Compound	Symmetry	System	Method	Remark	Result
w-AlN:B with B at 16.7% of cation sites	-	(0001) film, in-plane biaxial strain 0%, a single quasi-random Al₄₀B₈N₄₈ configuration, best (lowest) unconstrained path found for reversing P in 48 f.u.	DFT-PBEsol	not checked against measurements	polarization reversal barrier 79.5 meV per formula unit
BaF2	Fm-3m	cleavage on the (211) plane, fluorite-type structure, cut between atomic planes 1.26 Å apart, with Ba and F outermost on both sides	DFT-r2SCAN	-	rigid decohesion energy at an opening of 1.05 Å 0.787 J/m^2; rigid decohesion energy at an opening of 1.4 Å 1.053 J/m^2; rigid decohesion energy at an opening of 1.9 Å 1.339 J/m^2; rigid decohesion energy at an opening of 2.6 Å 1.590 J/m^2; rigid decohesion energy at an opening of 3.6 Å 1.769 J/m^2; energy per unit area to pull the two halves far apart without relaxation 1.935 J/m^2
Si	Fd-3m	antimony replacing silicon at the intrinsic stacking fault on the (111) plane, defect charge 0, associated charge carrier included, high-doping limit	r2SCAN (VASP)	-	Bader charge of Sb at the site nearest the fault plane -0.4 e; minimum Sb–Si separation for the site nearest the fault plane 2.565 Å; off-center displacement of Sb at the site closest to the fault plane 0.00 Å; QTAIM charge of Sb at a site remote from the fault -0.4 e; d_min(Sb–Si) far from the fault 2.562 Å; off-center displacement of Sb far from the fault 0.00 Å
gaseous CuI	-	name: copper monoiodide	ωB97M-V//ωB97X-D3(BJ)	not checked against measurements; includes a large, rough spin-orbit shift	IE_ad 8.75 eV
the reaction HI* → H* + I* on Si-terminated HfSi(210) (axes b < c < a)	-	-	rev-vdW-DF2	the saddle is mainly another motion than the bond's breaking	I-H separation at the saddle point for the dissociating bond 1.68 Å; transition-state imaginary-mode wavenumber with immobile slab atoms, sign dropped 407 cm⁻¹; transition-state net Bader charge of the adsorbate -0.04 e; change in forward activation energy on including zero-point energy -0.04 eV
SiC	P63mc	4H polytype, in shear on (10-10) along [0001], other stresses relaxed	DFT-r2SCAN	-	shear component of the Cauchy stress at an imposed shear strain of 1.4% 2.42 GPa; shear component of the Cauchy stress at an imposed shear strain of 3.5% 6.04 GPa; shear component of the Cauchy stress at an imposed shear strain of 7% 12.0 GPa; shear component of the Cauchy stress at an imposed shear strain of 10.5% 17.7 GPa; shear component of the Cauchy stress at an imposed shear strain of 14% 23.2 GPa; shear component of the Cauchy stress at an imposed shear strain of 17.5% 28.1 GPa
thermal ALD of CoSi2 on Si-terminated CoSi2(111) from Co(iPr-amd)2, then SiH4, then H2	-	doses: 10 Pa for 2 s then 100 Pa for 10 s then 100 Pa for 10 s, with 5 s purges, iPr-amd: N,N'-diisopropylacetamidinate	a mean-field microkinetic model on r2SCAN+rVV10//rev-vdW-DF2 (worse than guessing on published processes)	this model missed its lab check; growth from the precursor alone may be false; the precursor already loosens a ligand as it lands; the model has no sink for the precursor's carbon, so any that stays limits growth; the precursor may be bound too weakly, as this method favours another spin; saturation is unsure, as dense layers rebuild the surface; self-limited growth	net Co GPC at 400 °C 2.1 atoms/nm²; net Si GPC at 400 °C 4.1 atoms/nm²
amorphous oxide with a metal composition of In:Ga:Zn = 3:1:2	-	O atom (of those within 4 Å) whose 1s level changes most at an O vacancy holding one H (charge -1; with two electrons trapped on metals)	DFT-r2SCAN	such values missed their lab check; a learned potential made the glass; most sites may ionize in a larger cell; some sites include a lasting rearrangement of the glass; most sites are probably less stable than at charge +1	¹⁷O C_Q magnitude (mean of 10 sites) 3.81 MHz; unsigned ¹⁷O QCC (C_Q), min. over 10 sites 1.42 MHz; largest absolute ¹⁷O quadrupole coupling constant C_Q among 10 sites 5.46 MHz; SD (1σ) of abs(C_Q) for ¹⁷O over 10 sites 1.43 MHz
AlCl₃ on free-standing graphene	-	molecular adsorption, coverage 0.77 nm⁻²	rev-vdW-DF2//r2SCAN+rVV10	not checked against measurements	adsorption energy per half Al₂Cl₆ molecule consumed, free Al₂Cl₆ as reference 0.14 eV
Au1 Ca1 In1	Pnma	crystal structure from r2SCAN, cell edges b, a, c in order of increasing length	HSE06 + Boltzmann transport with a constant relaxation time	the same calculation in r2SCAN missed its lab check on Hall coefficients for a constant mean free path	normal Hall coefficient at 295 K (low field along a, negative for n-type conduction) 4.01 ×10⁻¹⁰ m³/C; ordinary Hall coefficient for B ∥ b and ωcτ ≪ 1 at 295 K (RH < 0 for electrons) -5.75 ×10⁻¹⁰ m³/C; ordinary Hall coefficient R0 in the low-field limit (T = 295 K, H ∥ c, negative for electrons) -3.53 ×10⁻¹⁰ m³/C; directional mean of the ordinary Hall coefficient for ωcτ ≪ 1 at 295 K (RH < 0 for electrons) -1.76 ×10⁻¹⁰ m³/C
an O vacancy holding one H in amorphous In-Ga-Zn oxide (In:Ga:Zn = 1:1:4)	-	charge +1, with H bonded to Zn at 1.76 Å, Zn at 1.83 Å, Zn at 1.93 Å, and 2.64 Å from the nearest O	DFT-r2SCAN	a learned potential made the glass; this method's wavenumbers just missed their lab check	highest harmonic vibrational frequency of H 1320 cm⁻¹; net Bader charge of H -0.48 e
bare Cu(111)	-	reaction [C2H3O2]* + HfCp(NMe2)3 → NMe2* + [C2H3O2]Hf(C5H5)(NMe2)2* (HfCp(NMe2)3 = (cyclopentadienyl)tris(dimethylamido)hafnium) at a full inhibitor layer of acetic acid (bound by AcOH → C2H3O2* + ½ H2; 6.7 per nm²), less one molecule per cell,, 1.48 nm² cell	r2SCAN+rVV10	not checked against measurements; other bonds change too	energy of the adsorbed products relative to the separated reactants -0.41 eV
wurtzite CoO(0001) with 5.7 bridging OH per nm² (a model of native cobalt oxide)	-	reaction O-H* + Ru(tmm)(CO)3 → O-Ru(CO)3(tmm·H)* (Ru(tmm)(CO)3 = tricarbonyl(trimethylenemethane)ruthenium) at a full inhibitor layer of acetylacetone (enol) (bound by Hacac + OH* → C5H7O2* + H2O; 2.8 per nm²), 1.40 nm² surface unit cell	optB88-vdW//r2SCAN+rVV10	not checked against measurements; from a constrained structure, not a true saddle; other bonds change too; this method nearly closes the oxide's gap	ΔETS (vs. separated reactants) 1.83 eV; barrier height measured from the adsorbed state 2.58 eV; ETS(inhibited) − ETS(uninhibited), each at its best site 1.66 eV
amorphous SiO2 with 4.1 OH per nm²	-	reaction [C6H14Si]H* + RuO4 → [C6H14Si]ORuO2(OH)* at a full inhibitor layer of butyl(dimethylamino)dimethylsilane (bound by SiMe2(nBu)(NMe2) + H* → SiC6H15* + C2H7N; 2.1 per nm²), 1.45 nm² cell	rev-vdW-DF2//r2SCAN+rVV10	not checked against measurements; one patch of a glass that a learned potential made; the slab has a lower form	ΔETS (vs. separated reactants) 0.51 eV; barrier height measured from the adsorbed state 1.01 eV; energy of the adsorbed products relative to the separated reactants -0.90 eV
SiClI₂ adsorbed on C49 TiSi₂(021) with Si termination (a < c < b setting)	-	-	rev-vdW-DF2	the surface itself rearranges; an adsorbate has partly split	shortest adsorbate-surface Si-Si bond length 2.34 Å; shortest Si–Ti bond length between adsorbate and surface 2.57 Å; shortest I–Ti bond length between adsorbate and surface 2.78 Å; shortest I–Si bond length between adsorbate and surface 2.64 Å; chlorine–silicon bond length in the adsorbate 2.10 Å; longest Si-I bond length in the adsorbate 3.07 Å
reaction ZrF₂(OH)₂(g) + e⁻ → ZrF(OH)₂⁺(g) + F(g) + 2e⁻	-	-	PBE0-D3(BJ)//ωB97X-D3(BJ)	not checked against measurements	minimum energy thermochemically required for the reaction at 0 K 13.36 eV
the reaction AlH2(acac)* → AlH(acac)* + H* on Al/Ni-terminated NiAl(110)	-	acac: acetylacetonate	rev-vdW-DF2	-	Al-H separation at the saddle point for the dissociating bond 2.29 Å; transition-state imaginary-mode wavenumber with immobile slab atoms, sign dropped 255 cm⁻¹; transition-state net Bader charge of the adsorbate 0.35 e; change in forward activation energy on including zero-point energy -0.05 eV
cyclo-C(CH₂CH₃)CH₂CH₂CHCH adsorption structure on Rh(111)	-	-	RPBE//rev-vdW-DF2	the same calculation in rev-vdW-DF2 missed its lab check	formation energy (reference species: CH₄(g), H₂(g)) 7.34 eV
Ru(0001), with a quarter layer of O in hcp hollows (2×2)	-	C atom (in C14H17Ru; bonded to 3 H and C) of the adsorbed product of the step Ru(EtCp)2 → C14H17Ru* + H* (Ru(EtCp)2 dissociates at a C-H bond of an ethyl's CH3), coverage 0.99 per nm²	r2SCAN ΔSCF on r2SCAN+rVV10 geometries	not checked against measurements; the product may have lower forms	core-level C 1s binding-energy shift (relative to C bonded to 3 H and C in gaseous Ru(EtCp)2, after adding the adsorbate-free surface's work function) -0.69 eV; initial-state part of the C 1s shift (relative to C bonded to 3 H and C in gaseous Ru(EtCp)2, after adding the adsorbate-free surface's work function) 0.97 eV; final-state (screening) part of the C 1s shift (relative to C bonded to 3 H and C in gaseous Ru(EtCp)2, after adding the adsorbate-free surface's work function) -1.66 eV
a-InGaZnO₄ cooled at a rate of 3 × 10¹² K/s	-	Ga atom (bonded to 4 O; 3.41 Å from the defect) at an O vacancy holding one H (charge -1; as H on metal; the missing O was bonded to 2 In and 1 Ga; nearest metals Ga at 1.5 Å, In at 1.8 Å, In at 2.3 Å, Zn at 3.1 Å and Zn at 3.2 Å)	DFT-r2SCAN	such values missed their lab check; a learned potential made the glass; it may ionize in a larger cell; metals trap two of the electrons, and in HSE06 such forms are almost never as stable as charge +1	C_Q(⁷¹Ga) -16.9 MHz; asymmetry ηQ of the quadrupole coupling tensor 0.84
oxygen vacancy (V_O) close to the interface between amorphous SiO₂ and amorphous InGaZnO₄ (model 2)	-	1.2 Å into the amorphous InGaZnO4 from interface 1, total charge 0, reaction: the O vacancy + H2 → 2 H on its cations	DFT-HSE06	one path at one site in one model; an end point may not be fully relaxed; the products have a lower arrangement; not checked against measurements	energy of the final state with respect to the neutral site plus free H₂ 0.40 eV
MoO₂I₂* on B-precovered Mo(110), 23.2 B nm⁻²	-	1.12 nm² surface supercell	rev-vdW-DF2	this method missed its lab check on clean surfaces; it may split as it lands; it binds differently on the clean surface	ΔE_ads relative to the clean surface (positive = weaker adsorption) 4.68 eV
ligand loss from Al(N(CH₃)₂)2Br* to give Al(N(CH₃)₂)Br* and N(CH₃)₂* on aluminum/scandium-terminated Al₃Sc(111)	-	-	harmonic transition-state theory on optB88-vdW//rev-vdW-DF2	the same calculation in rev-vdW-DF2 missed its lab check on barriers	log10 of the rate constant of the forward reaction in s⁻¹ at 200 °C 6.4; log10 of the rate constant of the forward reaction in s⁻¹ at 300 °C 7.6; log10 of the rate constant of the forward reaction in s⁻¹ at 400 °C 8.4; log10 kb (s⁻¹ per site, unit coverages) at 300 °C 7.6; log10 of the reaction probability per gas-surface collision at 300 °C 0.0
P_B in free-standing monolayer h-BN	-	-	r2SCAN+rVV10	-	charge state with the lowest formation energy at midgap EF 0.00 e